First-principles data

Crystal	Space group	Case	Theory	Remark	Result	observed
MoNb2N3	P-6m2	-	DFT (LDA)	doubtful	DOS within ~0.4 eV of E_F 0.311 states/eV per atom	-
Y2InSc5N8	Pm	-	DFT (r2SCAN)	-	atomic volume 12.4 Å³ per atom	-
Sc3SbAs2Se3Te6	-	nanosheet	PW91	doubtful	ionization potential 5.75 eV	-
(110) InN surface	F-43m	d_slab = 5.3 Å	DFT (LDA)	-	calculated minimum vertical band gap 0.848 eV	bulk InN (zincblende, F-43m): band gap = 0.61 eV (direct)
(010) NbTa2CN2 surface	Amm2	d_slab = 13.7 Å	PET-OMAD-S (machine-learned potential)	-	E_surf 3.23 J m-2	-
proustite Ag3AsS3	-	substitutional Pb impurity at the As site, 1 out of 4	DFT-PBEsol	-	a-axis length 10.61 Å; unit-cell edge length c 8.890 Å; mean distance between the dopant and its 3 nearest neighbours 2.694 Å; ΔV/V (per-atom volumes) 0.798 %	-
(100) ordered PbS0.8Se0.2 surface	C2/m	d_slab = 6.2 Å	HSE06@PBE	doubtful: the step to a band edge, which was taken from another method's bands, may not hold here	EA 3.83 eV	-
Al2GaScN4	P-42m	-	PET-OMat-S (machine-learned potential)	-	atomic volume 11.9 Å³ per atom	-
Al4CdMgO8	F-43m	-	DFT (r2SCAN)	-	a-axis length 8.244 Å	-
TiHf2CN2	P3m1	substitutional Zr impurity at the Hf site (site 3 of 4), 25% Zr doping	DFT-PBEsol	-	DOS within ~0.4 eV of E_F 0.307 states/eV per atom	-
powellite (MoCaO4)	-	(001) surface plane, d_slab = 11.6 Å	HSE06@PBE	-	EA 3.54 eV	-
Bi3SbTe6	Pm	sheet, 2 layers	HSE06@PBE	-	EA 4.19 eV	-
GaAlIn2O6	Cm	-	DFT-PBE	-	enthalpy of formation -1.83 eV atom⁻¹	-
(110) Heusler SnAg2Li surface	-	d_slab = 6.9 Å	DFT-PBEsol	-	E_surf 0.82 J m-2	-
MoReS2Te2	Imm2	P substituting for S (next to 2 Mo and 1 Re), 1 in 8	DFT (r2SCAN)	-	a-axis length 7.014 Å; unit-cell parameter b 7.371 Å; unit-cell edge length c 10.30 Å; mean distance between the dopant and its 3 nearest neighbours 2.361 Å; ΔV/V (per-atom volumes) -0.035 %	-
(001) WNiO4 surface	P2/c	d_slab = 4.9 Å	hybrid DFT (HSE06)	-	largest atomic spin magnetic moment 1.724 μB	-